Simulation summary

## barium titanate [#25], fluorine incorporated on the oxygen sublattice (F_{O}) (site 2 of 3), biaxial ε∥ = +0.8% on (100), doping level 1/24
PBEsol results
lattice parameter a: 3.968 Å
length of lattice vector b: 3.987 Å
length of lattice vector c: 4.077 Å
mean dopant–neighbour distance over the 2 closest atoms: 2.152 Å
ΔV_atom/V_atom: 0.851 %

## Si8 Ta1 Ti3 [#38], antimony incorporated on the silicon sublattice (Sb_{Si}) (next to 4 Si, 1 Ta and 3 Ti), Sb doping level: 6.25%
PBE results
lattice parameter a: 7.262 Å
length of lattice vector b: 3.594 Å
length of lattice vector c: 13.79 Å
mean dopant–neighbour distance over the 8 closest atoms: 2.726 Å
ΔV_atom/V_atom: 3.451 %

## Ti5NbN6 [P-3m1], C substituting for N (site 2 of 3), 16.7% C
rev-vdW-DF2 results
density of states within about 0.4 eV of the Fermi energy: 0.396 states/eV per atom

## ordered W₀.₅Mo₀.₅N [#156], neutral molybdenum monovacancy (V_{Mo}) (site 1 of 2), pure-element reservoirs, 32-atom supercell
revTPSS results
remark: doubtful: it includes the strain energy of another functional's geometry
energy of formation: 1.0 eV

## PdNiSi2 [P4mm]
PBE results
remark: doubtful: it includes the strain energy of another functional's geometry
ΔHf: -0.4 eV atom⁻¹

## C1 Si3 [#166], neutral silicon monovacancy (V_{Si}) (next to 4 Si), 32-site supercell, μ_Si at the Si-rich limit
PBEsol results
energy of formation: -1.2 eV

## Co2 Ni1 [#164]
SevenNet-0 (machine-learned potential) results
remark: without LO-TO splitting
ω_max(Γ): 270 cm^-1

## AlB2-type VB2 [P6/mmm]
MS2 results
density of states within about 0.2 eV of the Fermi energy: 0.401 states/eV per atom
avg. Fermi velocity vF: 4.964 10⁵ m/s